First-principles data

Compound & Symmetry & Case & Theory & Largest local d moment surviving at long times in the paramagnet [μB] & Maximum equal-time d-shell moment [μB] & m*/m$_{band}$ \\
\hline
orthorhombic Fe$_3$Re$_{13}$ & Amm2 & using the Mn$_{13}$Fe$_3$ cell parameters & PBEsol+DMFT & 0.201 & 1.667 & 1.107 \\